The etch step (*Si)SiF3 + HF(g) → *SiH + SiF4(g) (HF breaking the last Si-Si back bond; once the site has reacted with 2 HF) on Si(100)-(2×1):H with one H on each dimer atom (lateral cell area of 1.18 nm²) was studied in RPBE//r²SCAN+rVV10 (remark: not checked against measurements), where its binding energy of the reactant on the surface before reaction (negative if bound) equals 0.07 eV, its reaction energy from the separated reactants to the separated products equals -1.81 eV, its energy of the adsorbed product state with respect to the separated reactants equals -1.59 eV and its product desorption energy equals -0.22 eV.